First-principles data

r²SCAN run on Fe₂PdPt (No. 123) finished: shear modulus = 81 GPa, Young's modulus E = 214 GPa
r²SCAN run on NaSiAsTe (No. 29) finished: shear modulus = 10 GPa, Young's modulus E = 26 GPa
r²SCAN run on strontium orthosilicate (No. 14) finished: shear modulus = 44 GPa, Young's modulus E = 114 GPa
r²SCAN run on orthorhombic yttrium fluoride finished: shear modulus = 56 GPa, Young's modulus E = 145 GPa
r²SCAN+U run on Hg₂Ni₃TeO₈ (No. 166) finished: shear modulus = 34 GPa, Young's modulus E = 93 GPa
r²SCAN+rVV10 run on In₆Ga₂SeS₇ (No. 1) finished: shear modulus = 23 GPa, Young's modulus E = 55 GPa
r²SCAN run on TiSn₆O₈ (No. 14) finished: shear modulus = 24 GPa, Young's modulus E = 57 GPa
r²SCAN run on Zr2B2C (R-3m) finished: shear modulus = 204 GPa, Young's modulus E = 474 GPa
r²SCAN run on La₂NiP₂ (No. 194) finished: shear modulus = 48 GPa, Young's modulus E = 123 GPa
r²SCAN run on tin monophosphide (No. 107) finished: shear modulus = 42 GPa, Young's modulus E = 105 GPa
r²SCAN run on YSbO₄ (No. 2) finished: shear modulus = 68 GPa, Young's modulus E = 178 GPa
r²SCAN+rVV10 run on Mg₂PdAgSnSb (No. 25) finished: shear modulus = 31 GPa, Young's modulus E = 82 GPa
r²SCAN run on Li₃Mg₂Si₅ (No. 123) finished: shear modulus = 43 GPa, Young's modulus E = 104 GPa
r²SCAN run on ZnSc₆N₄ (No. 139) finished: shear modulus = 107 GPa, Young's modulus E = 258 GPa
r²SCAN+U run on CsW6Sb2O24(NO2) (R3) finished: shear modulus = 65 GPa, Young's modulus E = 164 GPa
r²SCAN run on CaLaAlSiO₆ (No. 216) finished: shear modulus = 148 GPa, Young's modulus E = 363 GPa
PBEsol run on NiAs-type scandium monotelluride finished: shear modulus = 38 GPa, Young's modulus E = 96 GPa
r²SCAN run on MgSnAsP (No. 9) finished: shear modulus = 27 GPa, Young's modulus E = 71 GPa
r²SCAN run on Ra₈Sn₃Bi (No. 221) finished: shear modulus = 9 GPa, Young's modulus E = 24 GPa
r²SCAN run on Ta₂Mo₄C₃N₃ (No. 8) finished: shear modulus = 221 GPa, Young's modulus E = 550 GPa
r²SCAN run on ScAsS (No. 164) finished: shear modulus = 15 GPa, Young's modulus E = 37 GPa
r²SCAN+U run on vanadium dioxyfluoride (No. 36) finished: shear modulus = 22 GPa, Young's modulus E = 48 GPa
r²SCAN run on Cs₂PbGe (No. 120) finished: shear modulus = 6 GPa, Young's modulus E = 16 GPa
r²SCAN+U run on NaCa₂GdFe₄Ti₈O₂₄ (No. 25) finished: shear modulus = 101 GPa, Young's modulus E = 257 GPa
r²SCAN run on NiCuBe₆ (No. 225) finished: shear modulus = 71 GPa, Young's modulus E = 184 GPa
r²SCAN+U run on K₃NiO₄ (No. 42) finished: shear modulus = 18 GPa, Young's modulus E = 45 GPa
r²SCAN+rVV10 run on Cu₂Be₁₃Te₁₄ (No. 17) finished: shear modulus = 40 GPa, Young's modulus E = 100 GPa
r²SCAN run on Lu3ScO6 (Ia-3) finished: shear modulus = 77 GPa, Young's modulus E = 200 GPa
r²SCAN+U run on BaLaMoTcO₆ (No. 7) finished: shear modulus = 75 GPa, Young's modulus E = 197 GPa
r²SCAN+rVV10 run on InAl₃Sb₄ (No. 215) finished: shear modulus = 29 GPa, Young's modulus E = 74 GPa
r²SCAN run on BaGaBi (No. 156) finished: shear modulus = 19 GPa, Young's modulus E = 48 GPa
r²SCAN run on RbCu2PSe4 (P3121) finished: shear modulus = 26 GPa, Young's modulus E = 64 GPa